DFT results

Compound; Symmetry; Method; Density of states within about 0.2 eV of the Fermi level [states/eV per atom]
Ti5Mo3; #25; PBEsol; 1.504